Calculated properties

With r²SCAN, we obtain for S$_\text{i}$ migration in WC [P-6m2] (S sits on an C site and kicks that C out at equilibrium, highest saddle for migration in the (001) plane, coordination 3 C, 2 W) a nearest S–C separation of 1.71 Å, a nearest S–W separation of 2.22 Å, a separation of the sulfur atom from the closest ideal S-neighboring carbon lattice site of 1.35 Å and a jump length λ of the sulfur atom of 1.02 Å.